DFT results

Q: What does HSE06 hybrid DFT give for Mo$_2$SSe$_2$Te [P3m1]?
A: The theoretical band gap is 0.89 eV.

Q: What does r2SCAN+D3(BJ) give for Ga$_2$AlN$_2$Sb [P6$_3$mc] (at 0.5 GPa)?
A: The theoretical band gap is 0.00 eV.

Q: What does HSE06 hybrid DFT give for the lead manganese chloride PbMn$_2$Cl$_6$ [P-31m]?
A: The theoretical band gap is 4.26 eV.

Task: estimate the DD-RSH-CAM result for the magnesium cadmium sulfide MgCdS$_2$ [P-4m2] (on the lattice of MgCdSe2).
Answer: theoretical band gap 3.35 eV

Q: What does r2SCAN+rVV10 give for C$_2$H$_8$CdI$_2$N$_4$Se$_2$ [P2$_1$/c] (on the lattice of C2H8CdI2N4S2)?
A: The theoretical band gap is 3.39 eV.

Q: What does DFT-LDA give for MnPt$_4$Zn$_3$ intermetallic [Pmmm]?
A: The theoretical band gap is 0.00 eV.

Task: estimate the HSE06 hybrid DFT result for Sr$_2$GeS$_3$ [C2/c] (on the lattice of Sr2SnS3).
Answer: theoretical band gap 3.15 eV

Q: What does rev-vdW-DF2 give for W3MoO12 [Pmm2] (at 8 GPa)?
A: The theoretical band gap is 0.34 eV.